With r2SCAN, we obtain for Tl2CoF6 (F-43m, no. 216) a net magnetization of 0.00 μB per atom.

Calculations on Ba6In4NHOF24 (P1, no. 1) with r2SCAN yield a net magnetization of 0.00 μB per atom.

Calculations on InAl3O6 (C2/c) with r²SCAN+rVV10 yield a net magnetization of 0.00 μB per atom.

Calculations on BaBiCuF7 (C2/m, no. 12) with r2SCAN yield a net magnetization of 0.00 μB per atom.

Calculations on Ti4MoC3N2 (P63/mmc) with r2SCAN yield a net magnetization of 0.00 μB per atom.

Calculations on FeIn2Se3S (Pc, no. 7) with r²SCAN+rVV10 (remark: the magnetic order is undecided) yield a net magnetization of 0.00 μB per atom.

With r2SCAN, we obtain for CaPd5C3 (P1) a net magnetization of 0.00 μB per atom.

With r²SCAN+rVV10, we obtain for PdTi2S4 (C2/m) a net magnetization of 0.00 μB per atom.

Calculations on CuFeVO5 (Pnnm, no. 58) with r2SCAN yield a net magnetization of 0.00 μB per atom.

Calculations on LiAlTe2 (I-42d) with HSE06 yield a net magnetization of 0.00 μB per atom.

With r²SCAN+rVV10, we obtain for InZrSbO6 (Pnc2, no. 30) a net magnetization of 0.00 μB per atom.

With r2SCAN, we obtain for HfTiWAu (P4/nmm, no. 129) a net magnetization of 0.00 μB per atom.

Calculations on FeGaGe2 (I4/mmm, no. 139) with r2SCAN yield a net magnetization of 0.00 μB per atom.

Calculations on MgZrSnO4 (C2/m, no. 12) with r²SCAN+rVV10 yield a net magnetization of 0.00 μB per atom.

With r²SCAN+rVV10, we obtain for CuCdSi3As5 (Pca21, no. 29) a net magnetization of 0.00 μB per atom.

Calculations on Mn3Be3C (Fd-3m, no. 227) with r2SCAN yield a net magnetization of 0.66 μB per atom.

With r²SCAN+rVV10, we obtain for MoMn3AlAs4 (Ama2, no. 40) a net magnetization of 1.09 μB per atom.

With r²SCAN+rVV10, we obtain for MgNiFeSnSe4 (P4mm, no. 99) a net magnetization of 0.02 μB per atom.

Calculations on Ga3AlO3 (P63/mmc, no. 194) with r2SCAN yield a net magnetization of 0.00 μB per atom.

With r2SCAN, we obtain for Zn2Ti3O8 (P63mc, no. 186) a net magnetization of 0.00 μB per atom.

Calculations on MnCoSi3 (P-4c2, no. 116) with r2SCAN yield a net magnetization of 0.00 μB per atom.

With r²SCAN+U, we obtain for Nb4VO12 (P1, no. 1) (remark: the magnetic order is undecided) a net magnetization of 0.06 μB per atom.

With PBEsol, we obtain for Cr2Ru3Al (P-3m1) a net magnetization of 0.00 μB per atom.

With r²SCAN+U, we obtain for Ni2CoMoO6 (P-1) a net magnetization of 0.10 μB per atom.